Within DFT-HSE06, MgSbAsO6 [P-31c] is found to have an optical permittivity ε_opt of 3.41, an optical refractive index of 1.85, an optical birefringence of 0.197, a sub-gap reflectivity R of 0.089 and a high-frequency polarizability α_∞ of 10.3 Å³ per formula unit.
Within r2SCAN+rVV10, MgB [R-3m, rhombohedral] is found to have a root-mean-square displacement of magnesium along the c axis at 298 K of 0.084 angstrom, a u_rms,⊥c(Mg, 298 K) of 0.081 angstrom, a root-mean-square displacement of boron along the c axis at 298 K of 0.081 angstrom and a u_rms,⊥c(B, 298 K) of 0.064 angstrom.